compound, case, method, remark, B-Ge internuclear distance across the new bond in the optimized product structure [Å], H-Ge internuclear distance across the new bond in the optimized product structure [Å]
otherwise chlorine-covered germanium (001)-(2×1) surface, "reaction BH3(g) → BH2* + H* (dissociative adsorption) at the two atoms of one dimer (bare Ge and bare Ge), 2.56 nm² surface cell", r2SCAN+rVV10, other bonds change too, 1.99, 1.54